First-principles data

Compound; System; Method; Remark; Result
VNi₃(112) (I4/mmm) deposited on SiO₂(101) (I4̄2d); -; r2SCAN+rVV10; -; "shortest distance across 1.87 Å; interface dipole 0.03 eV"
Se_Si at the abrupt SiO₂/Si(001) interface; 0.42·10¹⁴ at./cm²; r2SCAN; "another sort of site lies lower; an idealized interface; this method failed its lab check"; "segregation energy (from the interior of Si) 0.12 eV; potential step from the dopant (rise of SiO2's bands against Si's) -0.44 eV"
ScAu on AlN(10-10); -; r2SCAN; -; interface energy 0.71 J/m²
Al(001) contact on Ge(001) with interfacial Ge replaced by In; 1.55·10¹⁴ at./cm²; r2SCAN; "an idealized interface; this method failed its lab check"; "energy relative to the main interface site (in place of Ge, in the interior of Ge) 0.81 eV; energy relative to the main interface site (in place of Ge, in the sixth atomic layer of Ge) 0.68 eV; energy relative to the main interface site (in place of Ge, in the third atomic layer of Ge) 0.50 eV; energy relative to the main interface site (in place of Ge, in the second atomic layer of Ge) 0.00 eV; energy relative to the main interface site (in place of Ge, in the first atomic layer of Ge) 0.16 eV; energy relative to the main interface site (in place of Al, in the interior of Al) 0.91 eV"
HfS₂(0001) (P3̄m1) on top of ZrO₂(111) (Fm3̄m); -; r2SCAN+rVV10 with HSE06 band edges; -; "valence offset (film less substrate) 0.51 eV; conduction offset (film less substrate) -2.63 eV"
BiO₂(100) (C2/c) on top of CuBSe₂(101) (I4̄2d); -; r2SCAN+rVV10 with HSE06 band edges; -; "valence offset (film less substrate) -1.01 eV; conduction offset (film less substrate) -1.04 eV"
BaSe(100) (Fm3̄m) on top of HfSiO₄(110) (I4₁/amd); -; r2SCAN+rVV10 with HSE06 band edges; -; "valence offset (film less substrate) 4.36 eV; conduction offset (film less substrate) -0.26 eV"
LaGe deposited on GaAs(100); -; r2SCAN with HSE06 band edges; this method failed its lab check; "electron barrier 0.36 eV; hole barrier 0.86 eV"
ScAs deposited on AlGaN₂(0001̄); -; r2SCAN; -; interface energy 1.10 J/m²
I-42d MgGeP2(110) on I-42d CdSiAs2(110), fit 2; -; HSE06; this method missed its lab check; "valence offset (film less substrate) -0.47 eV; conduction offset (film less substrate) 0.15 eV"
NiAl(110) bonded to Ca-terminated CaSnO₃(010); -; r2SCAN+rVV10; this method failed its lab check; "work of separation 1.24 J/m²; work of adhesion (at most twice the metal's surface energy) 1.24 J/m²; contact angle 112 degrees"
SrBr₂(001) (P4/n) on top of AgAlS₂(101) (I4̄2d); -; r2SCAN+rVV10 with HSE06 band edges; -; "valence offset (film less substrate) -1.04 eV; conduction offset (film less substrate) 1.28 eV"